r²SCAN run on Ga₉Zr₂Mg in P4/mmm finished: unscreened plasma energy of free electrons = 6.01 eV, least unscreened plasma energy over polarisations = 5.81 eV, lowest plasmon = 14.75 eV, plasmonic quality −ε1/ε2 at 633 nm = 0.43, sunlight absorbed by an opaque piece = 27 %, daylight through a 10 nm film = 13 %
r²SCAN run on Fe₄VTa₅ in P4/mmm finished: unscreened plasma energy of free electrons = 3.94 eV, least unscreened plasma energy over polarisations = 2.73 eV, lowest plasmon = 21.26 eV, sunlight absorbed by an opaque piece = 41 %, daylight through a 10 nm film = 18 %, width of hyperbolic range = 0.00 eV